First-principles data

Within DFT (r2SCAN), a 2D sheet of SnGeS2TeSe (remark: doubtful: it includes the strain energy of another functional's geometry) is found to have an enthalpy of mixing from the two-dimensional end members SnGeS2Se2 and SnGeS2Te2 of the same structure type of 14.65 meV atom⁻¹. Within revPBE+D3, a 2D sheet of Sn2Ge2S4TeSe3 (remark: doubtful: it includes the strain energy of another functional's geometry) is found to have an enthalpy of mixing from the two-dimensional end members SnGeS2Se2 and SnGeS2Te2 of the same structure type of 14.56 meV atom⁻¹.